Na2Mg2PSb (space group P4mm) was studied in WC, where its theoretical minimum vertical band gap equals 0.856 eV.
Within SevenNet-l3i5 (machine-learned potential), orthorhombic VCrPt₄ (space group Pmmm, #47) is found to have a B0 of 235 GPa.
Within r²SCAN, BeCd2ZnSe4 (space group R3m) is found to have an electron effective mass of 0.14 m_0.
monoclinic AuPS₂ (space group Cm, #8) (ε_[001] = +2.4%, uniaxial) was studied in rVV10, where its strain-induced change in total energy equals 1.890 meV per atom and its applied uniaxial stress (σ > 0 for tension) equals 1.126 GPa.
monoclinic ordered Mg₀.₇₅Hg₀.₂₅O (space group C2/m, #12) was studied in GGA-PBEsol, where its B0 equals 144 GPa.
tetragonal MnV₃P₂ (space group I4mm, #107) was studied in r²SCAN, where its V/N equals 12.9 Å^3/atom.
Within PET-OMat-S (machine-learned potential), tetragonal Hf₂TiRh (space group P4/mmm, #123) is found to have a min. optical phonon freq. at Γ (imag. as negative) of 87.79 cm^-1.
Within HSE, cubic Y₂Ni₆B (space group Fm-3m, #225) is found to have a theoretical band gap Eg of 0.00 eV.
cubic Ca₂AgAs (space group Fm-3m, #225) was studied in PET-MAD-S 1.6 (machine-learned potential), where its B0 equals 44 GPa.
Within GGA-PBEsol, orthorhombic BaAl₂S₄ (space group Ama2, #40) (remark: doubtful) is found to have an electron effective mass of 0.95 m_0.
trigonal ordered Mg₀.₂₅Hg₀.₇₅S (space group P3m1, #156) was studied in vdW-DF-cx, where its electron effective mass equals 0.05 m_0.
Within DFT-LDA, rhombohedral GaZrCN (space group R3m, #160) (remark: doubtful) is found to have a mh* (harmonic average over directions) of 0.317 m_0.
monoclinic GaSCl (space group P2₁/m, #11) was studied in HSE06+D3 (remark: without LO-TO splitting), where its highest phonon wavenumber at q = 0 (without LO–TO splitting) equals 442 cm^-1.
Within HSE, monoclinic Ba₂SrWO₆ (space group C2/m, #12) is found to have an E_form of -2.78 eV/atom.
tetragonal Pb₂CuAuO₄ (space group P4/mmm, #123) was studied in MACE-MPA-0 (machine-learned potential), where its E_form equals -0.76 eV/atom.
cubic VFe₄Pd (space group F-43m, #216) (same cell size and shape as NbFe₄Pd) was studied in GGA-PBEsol (remark: doubtful), where its net spin moment equals 1.02 μB per atom.
Within r²SCAN, Zr2Ta2SiGe (space group Imma) (+1% biaxial strain in the (001) plane) is found to have a unit-cell edge length a of 5.486 Å, a unit-cell parameter b of 5.487 Å, a lattice parameter c of 14.88 Å, a ρ of 9.565 g/cm³, an average nearest-neighbor distance of 2.763 Å and a shortest Zr–neighbor distance in the first coordination shell of 2.818 Å.
Within AM05, cubic Y₄NO₃ (space group Pm-3m, #221) is found to have a V/N of 13.7 Å^3/atom.
Within HSE, cubic Ca₃GaN (space group Pm-3m, #221) is found to have a B0 of 53 GPa.
Ba2LaHfO6 (space group C2/m) was studied in HSE, where its V/N equals 16.7 Å^3/atom.
Within GGA-PBEsol, monoclinic CdPb₃SSeTe₂ (space group Cm, #8) is found to have an E_form of -0.41 eV/atom.
Within r²SCAN, Ga2Al2P3N (space group P3m1) (remark: without LO-TO splitting) is found to have a highest phonon wavenumber at q = 0 (without LO–TO splitting) of 702 cm^-1.
Within DFT-LDA, tetragonal AuF (space group I4/mmm, #139) (remark: without LO-TO splitting) is found to have a highest phonon wavenumber at q = 0 (without LO–TO splitting) of 268 cm^-1.
monoclinic Sb₄Al₄P₃As₅ (space group Cm, #8) was studied in GGA-PBEsol, where its E_form equals -0.06 eV/atom.